First-principles data

[DFT-PBEsol] MnAgZnIn in P4mm (remark: doubtful: it relaxed to a cell whose proportions differ from the given one's by over 8%): bulk modulus = 87 GPa
[DFT-r2SCAN] Mg5Ag in R32, on the lattice of Mg5In: resistivity at 300 K = 7 μΩ cm
[DFT (LDA)] Nb2LuLaO8 in I-4 (remark: doubtful): hole mass (harmonic mean over directions) = 1.895 m_e
[rVV10] SnTiS2Te2 in P3m1: elastic constant C33 = 30.20 GPa, elastic constant C44 = 4.39 GPa, Poisson's ratio (Hill average) = 0.358
[DFT-PBEsol] InB3N4 in P-43m, pressure: 12 GPa: theoretical smallest direct gap = 3.463 eV
[vdW-DF2] CaIrPtO6 in P312: formation energy = -1.5 eV/atom
[GFN1-xTB (tight binding)] ordered Sn0.5Ge0.5 in Imm2: volume = 28 Å³/atom
[DFT-r2SCAN] Rb2Sr2AsSb in P4mm: electron effective mass = 0.25 m_e
[DFT-PBEsol] Ca6MgCd3InGa in I4mm: density of states within about 0.4 eV of the Fermi level = 0.609 states/eV per atom, highest zone-centre vibration of the computed cell = 207.0 cm⁻¹, energy of mixing from Ca6MgCd3Ga2 and Ca6MgCd3In2 in the I4mm structure = 5.046 meV/atom
[BEEF-vdW] anatase-type TaNO, +1.5% (001) biaxial strain, out-of-plane dimension fixed: energy relative to the unstrained cell = 9.825 meV/atom, mean in-plane stress, positive in tension = 7.846 GPa
[r2SCAN+D3(BJ)-ATM] ScYSe2O6F2 in Pm: mean electronic relative permittivity = 3.046, long-wavelength refractive index (mean over directions) = 1.745
[DFT-HSE06] AgAuMg6 in I4/mmm: formation energy = -0.2 eV/atom
[GW (G0W0 from PBEsol)] hcp aluminum in P63/mmc, uniaxial ε_[0001] = +1.6%, ε_⊥ = 0: theoretical band gap = 0.0 eV [experiment: unstrained Al (phase not stated): band gap = 0 eV (a metal, no gap)]
[PET-MAD-S 1.6 (machine-learned potential)] B3N2As in C222: bulk modulus = 249 GPa
[DFT-r2SCAN] ordered Mg0.5Hg0.5O in R-3m (remark: doubtful: two programs disagree under PBEsol): shortest distance from O to its first shell of neighbours = 1.996 Å
[r2SCAN+D3(BJ)] Mg2BeS3 in Cc, +3% shear strain between [010] and [001]: energy relative to the unstrained cell = 2.028 meV/atom, shear stress = 1.123 GPa